PBEsol on r2SCAN+rVV10 geometries gives the 8-formula-unit perovskite SrHfO3 cell containing 1 Sc in place of Hf and 1 H on interstitial sites (most favorable arrangement found, cell and ions relaxed, space group P1, referred to pseudo-cubic axes a ≤ b ≤ c) (remark: not checked against measurements) a mean Born effective charge of Sc along a of 4.35 e, a mean Born effective charge of Sc along b of 4.47 e, a mean Born effective charge of Sc along c of 3.80 e, a mean Born effective charge of O along a of -2.71 e, a mean Born effective charge of O along b of -2.69 e and a mean Born effective charge of O along c of -2.65 e.
r2SCAN+rVV10 gives Br2 adsorbed on bare Mo(110) (coverage 0.89 per nm², reacted: split into 2 × Br (on Mo), 1 Br-Br bond opened) a nonlocal dispersion term of the adsorption energy of -0.40 eV.